Simulation summary

the Mn-Cu compound MnCu7 (space group #225) was studied in r²SCAN, where its shear modulus equals 57 GPa and its Young's modulus equals 151 GPa.
Within r²SCAN, the GeSi2O6 (103) surface (space group #96) is found to have an ionization energy of 7.54 eV.
half-Heusler ZrNiGe was studied in HSE06 with spin-orbit coupling where it matters, at 300 K, where its density-of-states mass of the electrons in HSE06 equals 1.57 mₑ.
Within r²SCAN, ordered CdSiAs1.5P0.5 (space group #5) is found to have a density of 4.80 g/cm³, an energy above competing phases of 3 meV/atom and a cohesive energy of 3.16 eV/atom.
ordered InSe0.5S0.5 (space group #9) was studied in HSE06, where its calculated band gap equals 2.04 eV.
Within r²SCAN, the calcium scandium germanide Ca3ScGe4 (space group #25) is found to have a density of 4.11 g/cm³, an energy above competing phases of 70 meV/atom, a cohesive energy of 3.95 eV/atom and a states at Fermi level of 0.44 per eV per atom.
Within B3LYP, the potassium aluminum titanium oxide KAlTi7O16 (space group #6) is found to have a net magnetic moment of 0.00 μB/atom.
Within r²SCAN, the rubidium sodium magnesium chloride RbNaMgCl4 (space group #62) is found to have a net magnetic moment of 0.00 μB/atom.
the chromium tin sulfide Cr3SnS8 (space group #166) was studied in r²SCAN, where its width of the hyperbolic range of photon energy equals 0.00 eV, its chroma C* equals 9, its lightness L* equals 57, its redness a* equals 2, its yellowness b* equals -9 and its least plasma energy over polarisations equals 1.55 eV.
Li2PdAg2 (space group P4/mmm) was studied in rev-vdW-DF2, where its density equals 7.57 g/cm³, its energy above competing phases equals 18 meV/atom and its states at Fermi level equals 0.24 per eV per atom.
the radium technetium oxide RaTcO3 (space group #194) was studied in r²SCAN, where its volume equals 14.5 Å³/atom.
Within HSE06, the rubidium tin phosphide Rb5SnP3 (space group #14) is found to have a calculated least direct gap of 1.58 eV.
Ag2HgSiTeS3 (space group #8) was studied in PBEsol, with the gap widened to HSE06's, where its electronic permittivity with the gap widened to HSE06's equals 7.7 and its static permittivity with the gap widened to HSE06's equals 14.3.
SrGa4ThN6 (space group Cm) was studied in PBEsol, where its density equals 6.84 g/cm³.
Within Boltzmann equation in PET-MAD, on a structure that the potential relaxed and DFT didn't, NaAg3Si2O6 (space group #29) (temperature: 300) is found to have a mean lattice thermal conductivity at 300 K by the Boltzmann equation in a learned potential of 0.98 W/(m K), a lattice thermal conductivity in its best direction at 300 K by the Boltzmann equation in a learned potential of 1.45 W/(m K), a lattice thermal conductivity in its worst direction at 300 K by the Boltzmann equation in a learned potential of 0.71 W/(m K), a ratio of the best direction's lattice thermal conductivity to the worst's at 300 K by the Boltzmann equation in a learned potential of 2.04, a mean lattice thermal conductivity with one isotope of each element at 300 K by the Boltzmann equation in a learned potential of 0.99 W/(m K) and a mean width of the phonons, as a share of their frequency, at 300 K by the Boltzmann equation in a learned potential of 5.48 %.
Dy2PCl2 (space group #164) was studied in r²SCAN, for the best-conducting or the mean polarisation, where its photon energy at which transitions between bands give an ε2 of 1 for the best-conducting or the mean polarisation equals 2.41 eV and its energy of the lowest plasmon for the best-conducting or the mean polarisation equals 1.82 eV.